Simulation summary

With DFT-LDA, we obtain for cubic BAs a B0 of 147 GPa. Experiment gives it a bulk modulus of 148 GPa (cubic). With GGA-PBEsol, we obtain for MgZn2Te3 (space group P3m1) a theoretical density of 5.016 g/cc, a mean nearest-neighbour distance of 2.652 Å, a unit-cell parameter a of 4.364 Å, a lattice parameter c of 10.80 Å and a ⟨d⟩ from the Zn site to its 4 NNs of 2.650 Å. Calculations on B3 AlSb (under biaxial strain of -3% in the (110) plane) with PET-MAD-S 1.6 (machine-learned potential) yield a strain energy of 17.70 meV per atom and a mean in-plane stress (negative in compression) of -3.305 GPa. With GW (G0W0 from PBE), we obtain for PbSb2O6-type CaSb2O6 (space group P-31m) a theoretical energy gap of 4.87 eV. In the lab, it shows a band gap of 3.6 eV (layered structure). Calculations on PbGeO4 (space group I41md) with GGA-PBE yield a volume per atom of 12.2 Å³/atom. Calculations on ZnCd3Se4 (space group P-43m) with DFT-LDA (remark: doubtful: it includes the strain energy of another functional's geometry) yield an enthalpy of mixing ΔH_mix from the F-43m end members ZnSe and CdSe of 7.925 meV per atom. With r²SCAN, we obtain for Ge5C3 (space group P-43m) (remark: doubtful: it includes the strain energy of another functional's geometry) an enthalpy of mixing ΔH_mix with respect to pure Fd-3m germanium and Fd-3m carbon of 574.5 meV per atom. Calculations on NbSiC2 (space group P3m1) with GGA-PBEsol yield a volume per atom of 12.1 Å³/atom. Calculations on MoIr (space group P-3m1) with GGA-PBE yield a density of states N(E) averaged over approximately EF ± 0.2 eV of 0.826 states/eV per atom and a ⟨vF⟩ of 4.685 10⁵ m/s. Calculations on InBSb2 (space group P-4m2) with PET-OMAD-S (machine-learned potential) yield a volume per atom of 25.2 Å³/atom. Calculations on KScO2 (space group R-3m) with PW91 yield a volume per atom of 13.9 Å³/atom. Calculations on InAlN2 (space group R3m) ((0001) plane strained biaxially by +1.6%, remaining dimensions unchanged) with PET-OMAD-S (machine-learned potential) yield a strain energy of 7.339 meV per atom and a mean in-plane stress (negative in compression) of 5.499 GPa. With HSE06@PBE, we obtain for cubic perovskite KMgF3 a theoretical energy gap of 9.54 eV. With r²SCAN, we obtain for Ti (space group Fm-3m) (at 12 GPa) an intrinsic resistivity at 300 K of 32.8 μΩ·cm. When Ti (α, hcp, P63/mmc) at ambient pressure is measured, the resistivity is 42 μΩ cm (293 K). Calculations on HfNbC2 (space group P4/mmm) with PET-OMat-S (machine-learned potential) yield a Voigt–Reuss–Hill shear modulus of 178.0 GPa, a Young's modulus (Voigt–Reuss–Hill average) of 434.2 GPa, an elastic stiffness constant C11 of 488.5 GPa, an elastic stiffness constant C12 of 169.8 GPa, an elastic stiffness constant C13 of 112.0 GPa and an elastic stiffness constant C33 of 555.4 GPa. With GGA-PBEsol, we obtain for CoAgAl3 (space group P3m1) a volume per atom of 15.1 Å³/atom.